Ir2Co3NiAl2 in No. 47; SOGGA; net spin moment 0.63 μ_B/atom
ordered Pb2SnSTe0.5Se1.5 in No. 38; MACE-MPA-0 (machine-learned potential) (remark: doubtful: the cell and its end members may not have kept one structure); energy of mixing ΔE_mix (reference states: Pb2SnSSe2 and Pb2SnSTe2, both in space group I4/mmm) 11.71 meV per atom
Sr2GeO4 in No. 139, neutral strontium self-interstitial (Sr_i), 35-atom supercell; HSE06 hybrid DFT; maximum change in position of a host atom 0.721 Å
Bi5Sb7 in No. 8, (010) facet, 6.6 Å thick; r2SCAN+SOC (remark: doubtful: it includes the strain energy of another functional's geometry); specific surface energy 0.42 J m⁻²
ordered In0.5Ga0.5P0.25Sb0.75 in No. 156; DFT (PBEsol); stiffness matrix element C44 21.29 GPa; polycrystalline Poisson's ratio ν (Hill average) 0.283; empirically predicted hardness HV 3.904 GPa; longitudinal wave speed cL in a polycrystal 3.963 km s⁻¹; transverse acoustic velocity vT in polycrystalline form 2.179 km s⁻¹; Debye temperature from elastic constants 234.9 K
Au4Ag3Al in No. 123, (110) facet, 6.3 Å thick; HSE06 hybrid DFT (remark: doubtful); DOS within ~0.2 eV of EF 0.269 states/eV per atom
Ra2ScSbO6 in No. 225, magnesium on the scandium site (Mg_Sc), on 1 of 4 sublattice sites; DFT (PBEsol); energy of substitution 4.43 eV
ordered Sn0.25Si0.25Ge0.5 in No. 8, neutral germanium on the silicon site (Ge_Si) (site 2 of 4), pure-element reservoirs, 32-atom supercell; HSE06 hybrid DFT; defect formation enthalpy ΔHf -0.07 eV
ScNi2Au in No. 123, neutral vacant gold site (Va_Au), pure-element reservoirs, 32-atom supercell; r2SCAN+rVV10 (remark: doubtful); defect formation enthalpy ΔHf 2.24 eV
GeBi2Te4 in No. 166, silicon on the tellurium site (Si_Te) (3-fold site), with 25% silicon; r2SCAN+rVV10; a 4.178 Å; cell parameter along the c axis 40.59 Å; average bond length at the dopant site (3 nearest neighbors) 2.734 Å; relative change in volume per atom -10.21 %
YIrZn4 in No. 216, neutral vacant zinc site (Va_Zn), 24-atom supercell; r2SCAN meta-GGA; average outward movement of the atoms coordinating the defect site -0.097 Å; maximum change in position of a host atom 0.117 Å
TlHgCl3 in No. 62, (010) facet, 8.6 Å thick; HSE06 hybrid DFT; IP 7.27 eV
ordered TaWS3.5Te0.5 in No. 156, neutral vacant sulfur site (Va_S) (site 5 of 7), pure-element reservoirs, 36-atom supercell; DFT (PBEsol) (remark: doubtful: it includes the strain energy of another functional's geometry); defect formation enthalpy ΔHf 2.83 eV
YZr5Zn6 in No. 71, neutral vacant zinc site (Va_Zn) (next to 1 Y, 6 Zn and 7 Zr), 24-atom supercell; r2SCAN meta-GGA (remark: doubtful: the result may have an error that comes from the set-up or the analysis); average outward movement of the atoms coordinating the defect site -0.031 Å
CsMgTlCl6 in No. 149, selenium on the chlorine site (Se_Cl), on 1 of 18 sublattice sites; HSE06 hybrid DFT; a 6.676 Å; cell parameter along the c axis 7.900 Å; average bond length at the dopant site (2 nearest neighbors) 2.713 Å; relative change in volume per atom 1.460 %
HfZrNbN2 in No. 160, boron on the nitrogen site (B_N) (next to 3 Hf and 3 Zr), with 12.5% boron; SG4; DOS within ~0.4 eV of EF 0.383 states/eV per atom
NiSi, (001)-cut slab, roughly 8 angstroms thick; r2SCAN meta-GGA; workfunction 4.42 eV
Hf5TaC6 in No. 12, (010) facet, 14.6 Å thick; HSEsol (remark: doubtful: it includes the strain energy of another functional's geometry); specific surface energy 3.99 J m⁻²
Y4RuIr2 in No. 166, neutral interstitial hydrogen atom (H_i), 28-atom supercell; r2SCAN meta-GGA; maximum change in position of a host atom 0.073 Å
ordered In0.5Al0.5As0.5Sb0.5 in No. 31, (110) facet, 3.7 Å thick; N12-SX; electron affinity (EA) 3.15 eV
Ca4AsS2Cl in No. 139, silicon on the arsenic site (Si_As), on 1 of 4 sublattice sites; r2SCAN meta-GGA; a 5.788 Å; cell parameter along the c axis 11.67 Å; average bond length at the dopant site (6 nearest neighbors) 2.887 Å; relative change in volume per atom 0.317 %
Ga-III in I4/mmm, (110) surface, 18.0 Å film; r2SCAN+rVV10; specific surface energy 0.75 J m⁻²; vs measured: Ga (Cmce): mean surface energy 0.77 J/m² (293 K)
Cs2In2As2S, (110)-cut slab, thickness: approx. 12 Å, indexing: ordered cell; DFT-LDA; electron affinity (EA) 2.31 eV
BaHOCl in Pnma; HSE06 hybrid DFT; calculated energy band gap 6.67 eV